DFT results

amorphous In-Ga-Zn oxide (In:Ga:Zn = 2:1:1), O atom (bonded to 2 In and 2 Zn; 3.11 Å from the defect) at an O vacancy with one H 2.6 Å away (charge -1; as H on metal; the missing O was bonded to 2 In and 2 Zn; the metals nearest to the vacant site are Zn at 1.6 Å, In at 1.9 Å, In at 2.1 Å, Zn at 2.5 Å and Zn at 3.5 Å) by r²SCAN (remark: not checked against measurements; a learned potential made the glass; metals trap two of the electrons, and in HSE06 such forms are almost never as stable as charge +1; without the cell's charged background, about 0.2 eV higher per unit of positive charge; with the core hole its sign may differ) → O 1s binding energy shift in the initial-state approximation, relative to the O mean in the pristine film 0.25 eV, initial-state oxygen 1s core-electron binding energy minus that of the same atom without the defect -0.07 eV
the transition state of the gas-phase reaction Hf(CH3)2Cp2 + Si(OH)3(Si(OH)3) → Hf(Si(OH)3)(CH3)Cp2 + Si(OH)3(CH3), singlet path, step 2 of 2; second reactant: a molecular model of an oxygen vacancy, which is an Si-Si bond; surface modeled: silica by ωB97X-D3(BJ) (remark: another of the model's groups binds in the highest saddle, which may lie too low) → magnitude of the imaginary vibrational frequency 74 1/cm, additional inter-reactant Hf–Si bond distance 3.42 Å, Mayer bond order for the additional inter-reactant Hf-Si bond 0.16, additional inter-reactant Hf–O bond distance 2.16 Å, Mayer bond order for the additional inter-reactant Hf-O bond 0.49, Hirshfeld group charge Q of the atoms originating from the first reactant 0.22 e
monoclinic HfO2 (No. 14), Nb_Hf-Sc_Hf, charge 0, atom: Nb with 7 O at 1.88 to 2.28 Å, part of the defect by PBEsol ΔSCF on r2SCAN geometries (remark: such values missed their lab check, which had only other elements) → Nb 3d binding energy minus that of niobium substituting for hafnium in charge state +1 -0.26 eV
amorphous In-Ga-Zn oxide (In:Ga:Zn = 3:1:1), O atom (bonded to 1 In, 1 Ga and 1 Zn; 2.41 Å from the defect) at an O vacancy with one H 2.2 Å away (charge -1; as H on metal; the missing O was bonded to 4 In; the metals nearest to the vacant site are In at 1.8 Å, In at 2.0 Å, In at 2.4 Å, In at 2.6 Å and In at 3.7 Å) by r²SCAN (remark: such values missed their lab check; a learned potential made the glass; it may ionize in a larger cell; metals trap two of the electrons, and in HSE06 such forms are almost never as stable as charge +1; the sign means little, as η is near 1) → ¹⁷O quadrupolar coupling constant C_Q -4.87 MHz, EFG tensor asymmetry 0.95
reaction Rh(acac)(cod)* → Rh(CH3C(O)CHC(CH2)O)(cod)* + H* on Rh(211) precovered with 7.9 NH per nm², 1.78 nm² cell, acac: acetylacetonate, cod: 1,5-cyclooctadiene by harmonic transition-state theory on RPBE//rev-vdW-DF2 (remark: may be too fast, as any rise to the separated fragments isn't counted; the reactant is unbound in this method, so this means little) → log10 of the rate constant of the forward reaction in s⁻¹ at 200 °C -1.5, log10 of the rate constant of the forward reaction in s⁻¹ at 300 °C 0.8, log10 of the rate constant of the forward reaction in s⁻¹ at 400 °C 2.5
w-AlN, Ca_Al-Ge_Al, charge -1, spin 1/2, about C1 symmetry, nucleus: N with 3 Al at 1.88 to 1.90 Å and 1 Ge at 2.00 Å, 2.0 Å from the atom with the most spin by HSE06 (remark: this charge is never the stable one) → l = 1 component of the spin population in the atom's PAW sphere 0.083 electrons
tetragonal BaO3Ti (No. 99), vanadium atom occupying a Ti lattice site by r2SCAN with HSE06 band edges (remark: the perfect host is probably unstable at 0 K; this method missed its lab check) → highest stable defect charge state 1 e, minimum stable charge state -2 e
CoSi2 (No. 225), Bi diffusion by exchange with a vacancy, on Si's site, paired with a vacancy of Si by optB86b-vdW on r2SCAN geometries (remark: not checked against measurements; activation energies built on it missed their lab check) → barrier to long-range 3D migration 1.71 eV, energy of the highest solute–vacancy exchange transition state above the lowest-energy solute–vacancy pair 1.71 eV
SiH3 adsorbed on Si-terminated Mo3Si(110) precovered with 7.4 CH3 per nm², 1.35 nm² cell by rev-vdW-DF2 (remark: the layer rearranges into a lower form than its reference) → q_Bader(ads) -0.34 e, ΔΦ_ads -0.09 eV, highest harmonic vibrational frequency of the adsorbate 2182 1/cm
bare GeO2(110) in the rutile structure, ordered monolayer of the sulfonic acid C8H18O3S (R-SO3H → RSO3* + H*, R = octyl, H* on a surface anion), 3.74 molecules per nm², 2 per cell by BEEF-vdW on rev-vdW-DF2 geometries (remark: not checked against measurements; sensitive to the slab's thickness) → SAM formation energy per molecule vs the unfunctionalized surface and gas-phase precursor (negative if exothermic) -1.94 eV
cubic SrTiO3 (Pm-3m) with Y on 12.5% of the Sr sites (2.1×10²¹ cm⁻³), periodic array of neutral dopants, at the undoped r2SCAN lattice, no spin-orbit coupling by r²SCAN (remark: not checked against measurements; forms that distort the whole host were lower) → n/ND 1
monoclinic ZrO2 (P21/c), Ga on Zr's site, charge +2, spin 3/2, about C1 symmetry, nucleus: Zr with 7 O at 2.02 to 2.29 Å, 2.29 Å from the atom with the most spin by HSE06 (remark: a lower, rearranged state exists) → ⁹¹Zr nuclear quadrupole coupling constant (NQCC) -45.3 MHz, asymmetry parameter of the electric-field-gradient (EFG) tensor 0.24, Voronoi spin population of the atom -0.022 electrons, atomic s spin population ρs (PAW sphere) -0.004 electrons, l = 1 component of the spin population in the atom's PAW sphere -0.001 electrons, integrated d spin density inside the atomic PAW sphere -0.016 electrons
a single P adatom on bare TiN(111), ending in Ti by rev-vdW-DF2 (remark: the program warned about an electronic state) → nearest Ti neighbor distance in the transition-state geometry of the most favorable hop 2.45 Å, adatom height at the transition state of the easiest hop, relative to the clean surface's outermost atom 1.80 Å, Bader charge at the transition state of the lowest-barrier hop -1.18 e, size of the adatom's Hirshfeld spin moment at the activated state of the easiest hop 0.00 Bohr magnetons
amorphous In-Ga-Zn-O (In:Ga:Zn = 5:1:3), Zn atom (bonded to 3 O; to 5 O without the defect; 3.36 Å from the defect) at interstitial H (charge -1; as H on metal; nearest metals In at 1.8 Å, In at 1.9 Å, Zn at 2.8 Å, Ga at 2.9 Å and Zn at 3.2 Å) by r²SCAN (remark: not checked against measurements; a learned potential made the glass; usually not the lowest form at this charge; without the cell's charged background, about 0.2 eV higher per unit of positive charge; with the core hole its sign may differ) → Zn 1s binding energy shift in the initial-state approximation, relative to the Zn mean in the pristine film 0.70 eV, initial-state zinc 1s core-electron binding energy minus that of the same atom without the defect 0.74 eV
the reaction Ir(MeCp)(chd)* → Ir(cyclo[CH2CHCHCHCHCH])(MeCp)* + H* on Ir(211) precovered with 5.5 H per nm², 1.82 nm² cell, chd: 1,3-cyclohexadiene by r2SCAN+rVV10//rev-vdW-DF2 (remark: the same calculation in rev-vdW-DF2 missed its lab check on clean surfaces' barriers; an adsorbate's ring lies on the surface, and has nearly left its metal) → activation energy from the adsorbed reactant 0.47 eV
tungsten adatom on the silicon/tungsten-terminated (103) face of WSi2 (C11b), ideal cut by r²SCAN (remark: not checked against measurements; its lowest form is W on Si's site plus Si adatom; a lower path may exist; may not be converged with the cell's size; this ideal face wouldn't be stable in equilibrium) → Vineyard hopping prefactor ν across [010] 13 THz, modulus of the imaginary normal-mode frequency at the saddle-point configuration, across [010] 2.2 THz
amorphous In-Ga-Zn-O (In:Ga:Zn = 2:3:1), O atom (bonded to 1 In and 2 Ga at 1.84 to 2.19 Å), defect-free, quenched sample 6 by r²SCAN (remark: such values missed their lab check; a learned potential made the glass) → ¹⁷O quadrupolar coupling constant C_Q 4.97 MHz, EFG tensor asymmetry 0.10
Al8As7Sb (No. 216), H_Sb, an ordered alloy by r2SCAN with HSE06 band edges → highest stable defect charge state 2 e, minimum stable charge state 0.00 e
amorphous Ga2O3, O atom (bonded to 3 Ga at 1.82 to 1.95 Å), defect-free, quenched sample 7 by HSE06 on r2SCAN geometries (remark: such values missed their lab check; a learned potential made the glass) → ¹⁷O quadrupolar coupling constant C_Q 6.47 MHz
PTa (No. 109), unsupported Ø 2.05 nm nanowire with [100] axial orientation, made, 70 atoms per repeat, as Ta35P35 by r²SCAN → fraction of bulk bonds broken in the ideal cut (bond cutoff 3.03 Å) 11 %, fraction of undercoordinated atoms in the ideal bulk-cut structure 33 %
bare Cu(111), C atom (bonded to N and 3 C) of intact adsorbed tBuNHNH2, coverage 1.14 per nm² by PBEsol ΔSCF on r2SCAN+rVV10 geometries (remark: its lab check passed, but had no case like this; the hole is probably overscreened in this small cell) → C 1s BE (vs. EF, one-point calibration to experiment) 286.90 eV
4H-CSi (No. 186), complex of a vanadium atom occupying a Si lattice site and the C vacancy, 4H polytype, charge -2, spin 1/2, on the hexagonal site of C and the quasi-cubic site of Si, about Cs symmetry, nucleus: C with 4 Si at 1.88 to 1.91 Å, 2.85 Å from the atom with the most spin by HSE06 → ¹³C isotropic hyperfine parameter a_iso -13.0 MHz, dipolar part of the ¹³C hyperfine interaction, (A∥ − A_iso)/2 -0.80 MHz, Voronoi spin population of the atom -0.013 electrons, atomic s spin population ρs (PAW sphere) -0.002 electrons, l = 1 component of the spin population in the atom's PAW sphere -0.006 electrons
YAG (Al5O12Y3), Ar_i by DD-RSH-CAM (remark: this charge state isn't settled) → dNN(Ar–O) at q = +4 2.46 Å, dNN(Ar–O) at q = 0 2.35 Å
surface obtained by adding 8.9 Cl atoms per nm² to the bare (110) face of GaAs, recoil ejection of GaCl3 from the surface, kick along the outward normal to the group GaCl3 as a whole, which has 1 Ga-Cl bond to the surface and whose Ga lies 1.78 Å below the highest atom, 1.35 nm² cell at 0 K, one trajectory after a recoil of 0.6829 eV by r2SCAN molecular dynamics → displacement of the most displaced slab atom as the departing GaCl3 clears the surface 0.78 Å
Zn–Te bond cleavage in Zn(OH)(H2O)2-TeH (a cluster model of ZnTe) by HBr in aqueous solution, 3 further explicit waters, etchant at 1 mol/L, its parts already together, a path on which the metal first binds the new group by B3LYP-D4/C-PCM (remark: this method missed its lab check; the metal has fewer neighbors than in many solids, so may react far more easily than its film; the metal may hold too few waters; ωB97M-V's barriers on metals are below measured ones) → ΔG at 25 °C from the lower to the upper of the two points defining the ωB97M-V barrier 59.7 kJ mol⁻¹
(10-10) α-quartz SiO2 bearing 7.6 vicinal OH groups per nm², etch step (*O)SiF3 + HF(g) + NH3(g) → *OH + NH3(g) + SiF4(g) (HF breaking the last Si-O back bond, with NH3 as the proton's relay; once the site has reacted with 2 HF), 1.31 nm² cell by rev-vdW-DF2//r2SCAN+rVV10 (remark: not checked against measurements; a proton is already shared or passed in the adsorbed state) → co-adsorption energy of the two reactant molecules (negative if bound) -1.71 eV
single Co adatom on the Ta(110) surface alloy with 25 at.% Cr in the outermost layer by transition-state theory on RPBE with PBEsol's prefactor (remark: not checked against measurements; functionals disagree on its spin; the added element's arrangement is assumed) → jump rate per path along the easiest diffusion direction at 25 °C 0.042 s⁻¹, jump rate per path along the easiest diffusion direction at 100 °C 25 s⁻¹, jump rate per path along the easiest diffusion direction at 250 °C 36000 s⁻¹, jump rate per path along the easiest diffusion direction at 400 °C 2e+06 s⁻¹
2H-S2W, C_S-V_W, 2H polytype, at the measured lattice, charge 0, C1 symmetry, local vibrational mode: the 2nd highest of 6, mainly a stretch of S-C by r²SCAN → harmonic frequency 767 1/cm, harmonic frequency with ¹³C substituted for ¹²C at the defect C atom 742 1/cm, vibrational frequency in the harmonic approximation with one sulfur-32 atom 1.79 Å from the defect's carbon replaced by sulfur-34 764 1/cm
one Bi adatom at the A step of Ti(0001), the step with a square microfacet by PBEsol → distance to the nearest Ti atom at the step's foot 2.85 Å, unsigned Hirshfeld atomic spin moment at the foot of the step 0.00 Bohr magnetons
amorphous GaZnO_x (Ga/Zn = 2/1), O atom (bonded to 3 Ga; 3.41 Å from the defect) at an O vacancy (charge 0; the missing O was bonded to 2 Ga and 2 Zn; nearest metals Ga at 1.6 Å, Ga at 1.8 Å, Zn at 2.5 Å, Zn at 2.6 Å and Zn at 2.8 Å) by HSE06 on r2SCAN geometries (remark: such values missed their lab check; a learned potential made the glass) → ¹⁷O quadrupolar coupling constant C_Q 5.77 MHz
substitutional Cu on an Ga site with added H near the amorphous SiO2/amorphous InGaZnO4 interface, 2.8 Å into the amorphous InGaZnO4 from interface 1 by HSE06 (remark: one site in one model) → net spin polarization N↑ − N↓ in charge state +2 1 Bohr magnetons, peak single-atom spin from Hirshfeld population analysis, on Cu, in the +2 charge state 0.75 Bohr magnetons
reaction Al(CH3)3* → Al(CH3)2* + CH3* on Al/Sc-terminated Al3Sc(111) precovered with 2.5 (MeCp) per nm², 2.03 nm² cell by harmonic transition-state theory on optB88-vdW//rev-vdW-DF2 (remark: the same calculation in rev-vdW-DF2 missed its lab check on clean surfaces' barriers; the surface itself rearranges; the layer rearranges into a higher form than its reference, and a lower one may exist; may include a further rebuilding of the surface) → log10 of the rate constant of the forward reaction in s⁻¹ at 200 °C 4.8, log10 of the rate constant of the forward reaction in s⁻¹ at 300 °C 5.8, log10 of the rate constant of the forward reaction in s⁻¹ at 400 °C 6.5, log10 of the reverse rate constant in s⁻¹ at 300 °C, per site at unit coverages 8.1